| Compound | Symmetry | Case | Theory | Remark | Result |
|---|---|---|---|---|---|
| hexagonal AlHNaP | P6_3mc | at 5 GPa | r²SCAN+D3(BJ) | - | calculated band gap 2.54 eV |
| cubic Al8Au3Ni | Pm-3m | - | r²SCAN+rVV10 | - | formation energy -0.47 eV/atom |
| tetragonal Fe4Sn3 | I4/mmm | - | DFT (r2SCAN) | - | density of states within about 0.2 eV of the Fermi level 0.529 states/eV per atom; spin polarisation near the Fermi level -41.73 %; largest spin moment on one atom 2.804 μB |
| hexagonal LiSbSr | P-6m2 | - | PBEsol+D3 | doubtful: the gap is so narrow that the bands may be inverted | mean electron effective mass 0.61 m_e |
| VOsPt2 | P4/mmm | - | r²SCAN+rVV10 | - | calculated band gap 0.00 eV |
| trigonal La4O9Sc2 | P-3m1 | - | r²SCAN+D3(BJ)-ATM | - | hole mass (harmonic mean over directions) 1.763 m_e |
| Cd4SnGeO8 | C2/m | +0.5% biaxial strain in the (010) plane | hybrid DFT (HSE06) | - | calculated band gap 1.83 eV |
| monoclinic AuPS2 | Cm | uniaxial ε_[001] = +2.4%, ε⊥ = 0 | rVV10 | - | energy relative to the unstrained cell 2.664 meV/atom; uniaxial stress, positive in tension 1.549 GPa |